Compound & Symmetry & Method & Remark & Energy of mixing from Rb2TiBr6 and Rb2TiCl6 in the Fm-3m structure [meV/atom] \\
\hline
Rb$_2$TiBrCl$_5$ & No. 107 & DFT-HSE06 & doubtful: it includes the strain energy of another functional's geometry & 1.749 \\